Simulation summary

Formula & Space group & Case & Theory & Remark & Result & measured \\
\hline
TbAu2Si2 & I4/mmm & - & DFT (r2SCAN) & - & electronic density of states near the Fermi level (within about 0.2 eV) 1.097 states/eV per atom; spin polarization near the Fermi level -78.18 %; largest atomic spin magnetic moment 5.684 μB & ordered moment 8.7 μB (for Tb) \\
tetragonal BaCoNiP$_2$ (100) & I$\bar{4}$m2, tetragonal & 5.7 Å film & DFT (r2SCAN) & - & electronic density of states near the Fermi level (within about 0.2 eV) 0.378 states/eV per atom & - \\
L12 Fe$_3$Ga (311) & - & 4.3 Å film & DFT (r2SCAN) & - & electronic density of states near the Fermi level (within about 0.2 eV) 0.576 states/eV per atom; spin polarization near the Fermi level -35.08 %; largest atomic spin magnetic moment 3.003 μB & - \\
hexagonal Mg$_4$Zn$_3$ (0001) & P6$_3$/m, hexagonal & 6.9 Å film & optB88-vdW & - & electronic density of states near the Fermi level (within about 0.2 eV) 0.368 states/eV per atom & - \\
Sc3Ir2Cu & Cmmm & (100) surface, 4.6 Å film & DFT (PBEsol) & - & electronic density of states near the Fermi level (within about 0.2 eV) 0.841 states/eV per atom & - \\
tetragonal SrCa$_2$Zn$_2$ (100) & I4/mmm, tetragonal & 4.9 Å film & DFT (r2SCAN) & - & electronic density of states near the Fermi level (within about 0.2 eV) 0.688 states/eV per atom & - \\
tetragonal Nb$_4$AlB (101) & P4/mcc, tetragonal & 5.8 Å film & hybrid DFT (HSE06) & - & electronic density of states near the Fermi level (within about 0.2 eV) 0.616 states/eV per atom & - \\
trigonal TaNbC & P3m1, trigonal & - & MS-B86bl & - & electronic density of states near the Fermi level (within about 0.2 eV) 0.269 states/eV per atom & - \\
orthorhombic Sc$_3$NiZn$_2$ (100) & Cmmm, orthorhombic & 11.6 Å film & DFT (r2SCAN) & - & electronic density of states near the Fermi level (within about 0.2 eV) 0.740 states/eV per atom & - \\
monoclinic Ta$_2$Mo$_3$S$_{10}$ & Cm, monoclinic & two-dimensional (2D) nanosheet, 1 layer & r2SCAN+D3(BJ) & - & electronic density of states near the Fermi level (within about 0.2 eV) 0.308 states/eV per atom & - \\
monoclinic Y$_5$TiN$_6$ (010) & C2/m, monoclinic & 5.0 Å film & DFT (LDA) & - & electronic density of states near the Fermi level (within about 0.2 eV) 0.307 states/eV per atom & - \\
Cu3Sn & I4/mmm & (100) surface, 7.7 Å film & DFT (r2SCAN) & doubtful & electronic density of states near the Fermi level (within about 0.2 eV) 0.412 states/eV per atom & - \\
hexagonal Y$_3$AuAl$_3$Si$_2$ (10$\bar{1}$0) & P$\bar{6}$2m, hexagonal & 17.9 Å film & mBEEF & - & electronic density of states near the Fermi level (within about 0.2 eV) 0.397 states/eV per atom & - \\
CuGaAl & P4/nmm & (101) surface, 9.9 Å film & DFT (r2SCAN) & - & electronic density of states near the Fermi level (within about 0.2 eV) 0.438 states/eV per atom & - \\
hexagonal Sr$_2$RuGa$_3$ (10$\bar{1}$0) & P6$_3$/mmc, hexagonal & 5.0 Å film & r2SCAN+rVV10 & - & electronic density of states near the Fermi level (within about 0.2 eV) 0.714 states/eV per atom & - \\
VMo4Ge3 & I4/mcm & (101) surface, 8.7 Å film & DFT (r2SCAN) & - & electronic density of states near the Fermi level (within about 0.2 eV) 0.678 states/eV per atom & - \\
Sc5Bi4Se & I4/mmm & (001) surface, 14.6 Å film & DFT (r2SCAN) & - & electronic density of states near the Fermi level (within about 0.2 eV) 0.265 states/eV per atom & - \\
tetragonal NbMo$_2$ (110) & I4/mmm, tetragonal & 13.4 Å film & DFT (PBEsol) & - & electronic density of states near the Fermi level (within about 0.2 eV) 0.659 states/eV per atom & - \\
cubic Ir$_4$InSe$_8$ (001) & F$\bar{4}$3m, cubic & 15.9 Å film & MS-PBEl & - & electronic density of states near the Fermi level (within about 0.2 eV) 0.491 states/eV per atom & - \\
hexagonal Au$_3$Cu & P6$_3$/mmc, hexagonal & - & DFT (PBEsol) & - & electronic density of states near the Fermi level (within about 0.2 eV) 0.301 states/eV per atom & - \\
PtAgBi6 & R-3 & (11-20) surface, 3.5 Å film & hybrid DFT (HSE06) & - & electronic density of states near the Fermi level (within about 0.2 eV) 0.301 states/eV per atom & - \\
cubic VMnRuCo (110) & F$\bar{4}$3m, cubic & 8.2 Å film & TM & doubtful & electronic density of states near the Fermi level (within about 0.2 eV) 0.914 states/eV per atom; spin polarization near the Fermi level 2.87 %; largest atomic spin magnetic moment 3.690 μB & - \\
tetragonal YRhBi$_2$ (100) & P4/nmm, tetragonal & 11.3 Å film & DFT (LDA) & doubtful & electronic density of states near the Fermi level (within about 0.2 eV) 0.565 states/eV per atom & - \\
Nb6Ni7 & R-3m & (10-11) surface, 12.4 Å film & hybrid DFT (HSE06) & - & electronic density of states near the Fermi level (within about 0.2 eV) 0.736 states/eV per atom & - \\
tetragonal Mg$_3$HfPd$_4$ (110) & P4/mmm, tetragonal & 11.5 Å film & DFT (r2SCAN) & - & electronic density of states near the Fermi level (within about 0.2 eV) 0.441 states/eV per atom & - \\
Pd2Au8Al & C2/m & (100) surface, 6.9 Å film & DFT (PBEsol) & - & electronic density of states near the Fermi level (within about 0.2 eV) 0.398 states/eV per atom & - \\
WNi3Zn2 & P4/mmm & (101) surface, 5.1 Å film & DFT (r2SCAN) & - & electronic density of states near the Fermi level (within about 0.2 eV) 0.732 states/eV per atom & - \\
B2 ScZn & Pm-3m & (110) surface, 11.7 Å film & OFR2 & - & electronic density of states near the Fermi level (within about 0.2 eV) 0.971 states/eV per atom & - \\
Rh5NiAl4 & P4/mmm & (110) surface, 6.3 Å film & hybrid DFT (HSE06) & - & electronic density of states near the Fermi level (within about 0.2 eV) 0.275 states/eV per atom; spin polarization near the Fermi level 0.94 %; largest atomic spin magnetic moment 1.415 μB & - \\
Zr$_2$Ge & - & (100) thin film, about 8 Å thick, with Sn for the outermost Ge & DFT (PBEsol) & - & electronic density of states near the Fermi level (within about 0.2 eV) 1.172 states/eV per atom & - \\
tetragonal YCo$_2$Si$_2$ (100) & I4/mmm, tetragonal & 5.7 Å film & hybrid DFT (HSE06) & doubtful & electronic density of states near the Fermi level (within about 0.2 eV) 0.434 states/eV per atom & - \\
orthorhombic Ca$_3$Pt$_2$Au & Cmmm, orthorhombic & - & AM05 & - & electronic density of states near the Fermi level (within about 0.2 eV) 0.296 states/eV per atom & - \\